Calculated properties

1. CaHg2TeO6 (space group R-3): r2SCAN Hg quadrupolar coupling magnitude 396 MHz, max. NQR freq. (Hg) 198 MHz, Vzz at the Te nucleus -0.067 ×10²¹ V/m²
2. K₂Y₂UTe₆ (space group C2/m, No. 12): r2SCAN+rVV10 Vzz at the K nucleus -0.81 ×10²¹ V/m², EFG asymmetry parameter η at the K site 0.06, Vzz at the Y nucleus 0.21 ×10²¹ V/m², EFG asymmetry parameter η at the Y site 0.33
3. Cs₂K₂IrO₄ (space group C2/m, No. 12): r2SCAN Vzz at the Ir nucleus 53.7 ×10²¹ V/m², EFG asymmetry parameter η at the Ir site 0.01, Ir quadrupolar coupling magnitude 1060 MHz, max. NQR freq. (Ir) 530 MHz
4. Ba8Ag3Au (space group R-3m), 197Au Mössbauer spectrum: r2SCAN+rVV10 ΔEQ(Au) -0.07 mm/s
5. BaTaNbS₆ (space group P3, No. 143): r2SCAN+rVV10 one-dimensional rms displacement of Ba atoms at 0 K 0.047 Å, one-dimensional rms displacement of Ta atoms at 0 K 0.038 Å, one-dimensional rms displacement of Nb atoms at 0 K 0.042 Å, one-dimensional rms displacement of S atoms at 0 K 0.057 Å
6. FeCrF₆ (space group R3̄, No. 148): r2SCAN+SOC iron orbital moment m_orb for S ∥ c 0.014 μB, mL(Fe) with spins along the a direction 0.015 μB
7. La₂GaN₃ (space group C2/c, No. 15): r2SCAN+SOC Seebeck coefficient α (undoped, direction of maximum σ, T = 900 K) -200 uV/K, undoped Seebeck coefficient along the second-best conducting direction at 900 K -896 uV/K, thermopower S at 900 K (undoped, direction of third-highest electrical conductivity) 241 uV/K
8. monolayer ZrNI stacked on monolayer BiTeI: r2SCAN+rVV10 with HSE06 band edges (remark: unreliable, as it has next to no gap; this method failed a lab check: barrier for holes) VBM of the bottom layer relative to the top layer -0.924 eV
9. Ru₂BrCl₅ (space group Pmmn, No. 59): r2SCAN TCW 29 K
10. Sr₄CaMn₂O₆S₂ (space group P4̄m2, No. 115), neutral Sr vacancy, at (0, 0.5, 0.2), Wyckoff 2g, in the Sr-rich regime: r2SCAN E_f (unrelaxed) 7.06 eV
11. Zr₃Mn₂In (space group P4/mmm, No. 123): r2SCAN+SOC magneto-crystalline anisotropy energy density K_MCA -0.0090 MJ/m³, E_MAE -0.0034 meV per magnetic atom
12. P63/mmc InSe(0001) on R3m Sb2TeSe2(0001): r2SCAN+rVV10 interface dipole 0.20 eV
13. lithium iridate (space group P1̄, No. 2): r2SCAN shifted to the HSE06 gap long-wavelength limit of the optical refractive index n∞ 2.61, ion-clamped dielectric constant 6.98, index of refraction at 589 nm 3.52, Δn (long-wavelength limit) 0.963, Δn at 589 nm 3.035, direct optical absorption onset E_onset at 1 μm⁻¹ 1.63 eV
14. RhIr (space group C2/m): r2SCAN EFG asymmetry parameter η at the Rh site 0.19, Vzz at the Ir nucleus -1.21 ×10²¹ V/m², EFG asymmetry parameter η at the Ir site 0.40, Ir quadrupolar coupling magnitude 23.9 MHz, max. NQR freq. (Ir) 12.3 MHz
15. Sr₂Zn₂As₃ (space group C2/m, No. 12): HSE06+SOC intrinsic S at 300 K -274 uV/K, intrinsic S at 900 K -4 uV/K
16. Au2Ga13 (space group P-1): r2SCAN Vzz at the Au nucleus 13.9 ×10²¹ V/m², EFG asymmetry parameter η at the Au site 0.38, Au quadrupolar coupling magnitude 185 MHz, max. NQR freq. (Au) 94.4 MHz
17. Rb₂MoO₃(SeO₃) (space group Pnma, No. 62), at T = 300 K: r2SCAN κL ∥ a (within one 100 nm grain) 1.3 W/mK
18. bismuthinite (Bi2S3) (space group Pnma), Cl on S's site, site 4c at 0.21 0.25 0.31: r2SCAN+rVV10 with HSE06 band edges (remark: further charges may be stable) (+1/−1) charge transition level above the VBM 1.90 eV, (+1/−1) charge transition level below the CBM 0.08 eV
19. PbS(110) [Fm3̄m]/SiO₂(011̄1) [P3₂21] heterostructure: r2SCAN+rVV10 with HSE06 band edges (remark: this method missed its lab check) CBM of the film relative to the substrate -3.56 eV
20. BiIrO₄ (space group C2/c, No. 15): r2SCAN √⟨u_a²⟩ of O at 298 K 0.080 Å, r.m.s. amplitude of vibration of oxygen parallel to the b axis at 298 K 0.087 Å, √⟨u_c²⟩ of O at 298 K 0.079 Å
21. tungstenite (tungsten(IV) sulfide) (space group P6₃/mmc, No. 194), As incorporated on the W sublattice: HSE06 (remark: further charges may be stable) (0/−1) charge transition level above the VBM 0.31 eV, (0/−1) charge transition level below the CBM 1.24 eV
22. RbBaPO4 (space group Pnma), at 300 K: r2SCAN wavenumber below which vibrational modes carry 90% of the heat current 181 cm⁻¹
23. Ca₂InN (space group Cmcm, No. 63), valence-band holes: r2SCAN+SOC (remark: The undoped crystal's own electrons and holes change the coefficient by 10 μV/K or more up to 10²¹ per cm³ at 300 K, up to 10²¹ at 600 K and up to 10²¹ at 900 K, and the second set's often at heavier doping and lower temperature too. Those values hang on the overlap, and on giving electrons and holes the same relaxation time. r2SCAN can close a real gap. HSE06 gives these bands no gap) S (300 K, doping 1e+21 cm⁻³) 7 uV/K
24. Na₂AuAs (space group Cmcm, No. 63): r2SCAN shifted to the HSE06 gap optical absorption coefficient for vertical transitions at a wavelength of 589 nm 19 per μm
25. Pd5Cu2Au (space group Immm), 197Au Mössbauer spectrum: r2SCAN ΔEQ(Au) -0.92 mm/s, Vzz at the Au nucleus -7.98 ×10²¹ V/m², EFG asymmetry parameter η at the Au site 0.73
26. apatite-type strontium vanadate fluoride, Cl incorporated on the O sublattice, 12i site, fractional coordinates 0.09, 0.34, 0.57, growth regime where this defect forms most readily: r2SCAN with HSE06 band edges (remark: further charges may be stable) E_form (EF at midgap) 1.17 eV
27. Th₅Os₂Au₂ (space group Cmce, No. 64): r2SCAN Vzz at the Os nucleus 10.1 ×10²¹ V/m², EFG asymmetry parameter η at the Os site 0.54, Os quadrupolar coupling magnitude 210 MHz, max. NQR freq. (Os) 110 MHz, Vzz at the Au nucleus -11.4 ×10²¹ V/m², EFG asymmetry parameter η at the Au site 0.99
28. Sc₄Co₂Ru (space group R3̄m, No. 166): r2SCAN+SOC magneto-crystalline anisotropy energy density K_MCA 0.15 MJ/m³, E_MAE 0.055 meV per magnetic atom
29. CuAg5Au2 (space group Pbam): r2SCAN Vzz at the Au nucleus -5.61 ×10²¹ V/m², EFG asymmetry parameter η at the Au site 0.27
30. ScIrGe (space group Pnma, No. 62): r2SCAN Ir quadrupolar coupling magnitude 276 MHz, max. NQR freq. (Ir) 148 MHz
31. D019 Fe3Ga (space group P63/mmc): r2SCAN+SOC magneto-crystalline anisotropy energy density K_MCA -0.82 MJ/m³, E_MAE -0.083 meV per magnetic atom
32. Y₄GaSn (space group C2/c, No. 15): r2SCAN EFG asymmetry parameter η at the Ga site 0.12, EFG asymmetry parameter η at the Sn site 0.17